Computed values

gas-phase dissociative ionization e⁻ + Pd(PMe3) → Pd + PMe3⁺ + 2 e⁻
functional: PBE0-D3(BJ)//ωB97X-D3(BJ)
remark: not checked against measurements
thermodynamic energy threshold E_thr at 0 K: 9.68 eV

non-crystalline Ga-Zn oxide of metal composition Ga:Zn = 1:2, Zn atom (neighbours O at 1.92, 1.93, 1.94 and 2.28 Å; nearest metal Ga at 2.72 Å; 2.33 Å from the defect) at an O vacancy (charge +1; the missing O was bonded to 1 Ga and 2 Zn; nearest metals Ga at 1.7 Å, Zn at 2.0 Å, Zn at 2.3 Å, Ga at 3.2 Å and Ga at 3.5 Å)
functional: LAK on r²SCAN geometries
remark: not checked against measurements; a learned potential made the glass; the isotropic part lacks core polarization; this form is never the stable one in HSE06
isotropic ⁶⁷Zn hyperfine coupling constant: -9.8 MHz
zinc-67 principal hyperfine parameter A of smallest magnitude: -7.3 MHz
⁶⁷Zn hyperfine tensor eigenvalue of second-largest magnitude: -10.1 MHz
⁶⁷Zn hyperfine principal value (largest in magnitude): -12.1 MHz

α-Al₂O₃, carbon-carbon pair (C(Al)–C(O)), charge -3, atom: Al with 6 O at 1.83 to 2.29 Å and 1 C at 2.06 Å, 2.1 Å from the defect
functional: PBEsol ΔSCF on r²SCAN geometries
remark: such values missed their lab check, which had only other elements
Al 2p core-level shift relative to the perfect crystal: -0.96 eV

the (310) twin boundary in monoclinic HfO2
functional: HSE
remark: not checked against measurements; a lower structure may exist
grain-boundary energy, γ_GB: 1.676 J/m2

slab model of the antipolar orthorhombic Pbca ZrO₂ (100) surface (free-standing, 6 cation layers), indices for (a, b, c) = (10.1, 5.3, 5.1) Å, 2 HCl(ads) per 27 Å² on each side
functional: r²SCAN+rVV10
remark: not checked against measurements
cation layer 1–2 spacing change vs. bulk (layer 1 at surface, avg. of both sides): -0.6 %
cation layer 2–3 spacing change vs. bulk (layer 1 at surface, avg. of both sides): -0.1 %
cation layer 3–4 spacing change vs. bulk (layer 1 at surface, avg. of both sides): 0.0 %

Ru(acac)2(CO)2 adsorbed on Al-terminated RuAl(100) precovered with 1.9 acac per nm², 1.61 nm² cell, acac: acetylacetonate
functional: r²SCAN+rVV10//rev-vdW-DF2
remark: the same calculation in rev-vdW-DF2 missed its lab check on clean surfaces
energy of adsorption (negative = exothermic): -3.29 eV
E_ads − E_ads(clean surface), positive if weaker: 0.61 eV

Ni-doped m-ZrO₂ (P21/c), 3.12 cat% Ni, with 1.56% compensating O vacancies, stress-free, Zr₃₁NiO₆₃ SQS supercell, one configuration
functional: GGA-PBEsol
mean static relative permittivity at constant strain: 20.3
minimum principal value of the static relative permittivity tensor at fixed strain: 17.0
middle principal static relative permittivity at fixed strain: 21.2
highest principal component of the static clamped-strain permittivity: 22.7

Al₂Cu (space group I4/mcm), Cu-rich by 0.2 at.%
functional: RPBE + transition-state theory with r²SCAN vibrations
remark: the same calculation in r2SCAN missed its lab check on diffusion in compounds; a lower path may exist
Arrhenius activation energy of the basal-plane mass-transport diffusion coefficient of Cu (not the tracer coefficient) at 300 °C: 1.72 eV
log10 D of Cu (D in cm²/s, net transport, not tracer) at 100 °C, perpendicular to the c axis: -24.5
log10 D of Cu (D in cm²/s, net transport, not tracer) at 300 °C, perpendicular to the c axis: -16.5
log10 D of Cu (D in cm²/s, net transport, not tracer) at 400 °C, perpendicular to the c axis: -14.2

(101)-oriented α-cristobalite SiO₂ with a single-silanol surface concentration of 4.9 × 10¹⁴ cm⁻², Cl atom (in C2H5Cl2HfO2; bonded to Hf; one of 2 alike) of the adsorbed product of the step O-HfCl3* + glycol → O-HfCl2(OCH2CH2OH)* + HCl (earlier: HfCl4 binds at O-H and loses Cl as HCl), at a coverage of 0.61/nm²
functional: HSE06 ΔSCF on r²SCAN+rVV10 geometries
remark: its lab check passed, but had no case like this; the product may have lower forms
E_B(Cl 2p3/2) (adsorbate-free surface E_vac = 0, calibrated to one experimental line): 204.64 eV

β-Si₃N₄ (0001) surface with NH₂ and NH densities of 6.0 and 6.0 nm⁻², respectively, reaction N-H* + N-SiH3* → (N)2SiH2* + H2 (later ligand exchange; following N-H* + SiH3(NiPr2) → N-SiH3* + HNiPr2; the grafted Si is bonded to one NH of the surface), 1.50 nm² simulation cell
functional: RPBE//r²SCAN+rVV10
remark: r2SCAN+rVV10 missed its lab check on barriers
activation energy: 2.46 eV
E_b,rev referenced to the adsorbed products: 2.20 eV

aqueous-phase scission of the Si-O linkage by F⁻ in the Si(CH₃)(OH)₂-OSi(OH)₃ cluster representing a low-κ organosilicate dielectric, 3 additional explicit H₂O, etchant at 1 mol L⁻¹, associative reaction path
functional: r²SCAN-D4/SMD//B3LYP-D4
remark: this method missed its lab check
Gibbs free energy of activation ΔG‡ at 25 °C for the greatest climb from the reactants or any previously reached minimum: 63.4 kJ mol⁻¹
log10(k_Eyring/s⁻¹) per bond at 25 °C with 1 mol/L etchant: 1.7

sublimation 1/2 Zn2(C7H12NS2)4(s) → ZnC14H24N2S4(g) (C7H12NS2 has SMILES S=C([S-])N1CCCCCC1), molecular solid crystallizing in P21/c, primitive cell containing 2 formula units
functional: r²SCAN-D4//rev-vdW-DF2
remark: the same calculation in rev-vdW-DF2 missed its lab check on differences between like compounds
vibrationless sublimation energy Δ_subE at 0 K: 165.1 kJ mol⁻¹
subl. enthalpy (298 K, ΔE_static − 2RT approximation): 160.1 kJ mol⁻¹

bare NiSi(010), in the setting Pnma, whose b is the shortest axis, O atom (bonded to C, and to Si of the surface; O-C 1.30 Å, O-surface Si 1.81 Å) of intact adsorbed W(CO)6, coverage 0.89 per nm²
functional: PBEsol ΔSCF on r²SCAN+rVV10 geometries
remark: its lab check passed, but had no case like this; the thin slab distorts; the surface is metastable, as it has a lower form; a bond of the surface opens
O 1s core-level binding energy relative to E_F (calibrated against one experimental peak): 531.93 eV

non-crystalline Ga-Zn oxide of metal composition Ga:Zn = 1:5, Zn atom (bonded to 4 O; 3.44 Å from the defect) at an O vacancy (charge 0; the missing O was bonded to 4 Zn; nearest metals Zn at 1.5 Å, Zn at 1.7 Å, Zn at 2.0 Å, Zn at 2.1 Å and Zn at 2.8 Å)
functional: LAK on r²SCAN geometries
remark: such values missed their lab check; a learned potential made the glass
nuclear quadrupole coupling constant C_Q of ⁶⁷Zn: 18.9 MHz

gaseous (tert-butylimido)tris(ethylmethylamido)tantalum (Ta(NtBu)(NEtMe)3), Ta atom (bonded to 4 N), in the isolated-molecule limit
functional: HSE06 ΔSCF on r²SCAN+rVV10 geometries
remark: its lab check passed, but lacked some of these elements; less sure for a transition metal in a compound
ΔBE(Ta 4f7/2) vs. gas-phase TaCl₅ (reference Ta bonded to 5 Cl): -5.02 eV

CH3CHC adsorbed on Co(0001)
functional: RPBE//rev-vdW-DF2
remark: the same calculation in rev-vdW-DF2 missed its lab check
formation energy relative to CH₄(g) and H₂(g): 3.54 eV

C_O+H near the a-SiO₂/a-InGaZnO₄ interface (model 2), distance from interface 1 into the amorphous SiO₂: 1.7 Å
functional: HISS
remark: one site in one model; the passivant doesn't stay bonded at the defect; its depth differs with its charge; not checked against measurements
energy released on binding a free H atom, with the defect in charge state +2 both before and after: 3.51 eV

gas-phase reaction Hf(NMe2)3(OAc) → Hf(NMe2)3 + OAc
functional: a collision-limit estimate on r²SCAN-D4//PBE0-D3(BJ)
remark: not checked against measurements; the functionals disagree widely
log₁₀ of the upper-bound high-pressure-limit rate coefficient in s⁻¹ at 200 °C: -38.1
log₁₀ of the upper-bound high-pressure-limit rate coefficient in s⁻¹ at 300 °C: -28.0
log₁₀ of the upper-bound high-pressure-limit rate coefficient in s⁻¹ at 400 °C: -20.9

doubly H-occupied O vacancy in amorphous indium gallium zinc oxide (In:Ga:Zn = 2:1:1), 8 electron-trapping sites sampled, Fermi level at the CBM
functional: HSE06 (relaxed in HSE06)
remark: a learned potential made the glass; not checked against measurements
proportion of sites with a stable charge of +2: 100 %

one Sb atom on free-standing monolayer GaSe with one Se vacancy in the upper face, at the transition state for passing through
functional: r²SCAN+rVV10
z coordinate relative to the sheet's mid-plane: -2.33 Å
QTAIM charge of Sb: 0.04 e
site-projected moment of Sb (Hirshfeld scheme): 0.13 μ_B
net spin moment: 1 μ_B
nearest-neighbour Sb–Se distance: 2.51 Å
nearest-neighbour Sb–Ga distance: 2.55 Å

the gas-phase reaction InH3(NMe3) → InH3 + NMe3
functional: CCSD(T)//PBE0-D3(BJ)
bond strength as the dissociation enthalpy at T = 298 K: 95.4 kJ mol⁻¹

reaction (MeCp)* → cyclo[C(CH2)CHCHCHCH]* + H* on Pt(111)
functional: harmonic transition-state theory on RPBE//rev-vdW-DF2
200 °C forward rate constant, log10(k/s⁻¹): 4.6
300 °C forward rate constant, log10(k/s⁻¹): 6.1
400 °C forward rate constant, log10(k/s⁻¹): 7.2
log10 k_b (s⁻¹ per site, unit coverages) at 300 °C: 4.1

InGaZnO₄ in a low-density amorphous state at 5.53 g/cm³, O atom (bonded to 2 In and 1 Ga at 1.81 to 2.23 Å), quenched structure 5, no defects
functional: HSE06 on r²SCAN geometries
remark: such values missed their lab check; a learned potential made the glass
¹⁷O quadrupole coupling constant (C_Q): 5.60 MHz

aqueous-phase reaction between CH₃C(O)OOH and SiF₃(SiH₃) forming CH₃COOH and SiF₃(OSiH₃), undissociated species, c = 1 mol/L, pure H2O as implicit solvent only
functional: ωB97M-V/C-PCM//B3LYP-D4
remark: checked against only a few measurements
free-energy change ΔG from reactants to products at 25 °C: -538.1 kJ mol⁻¹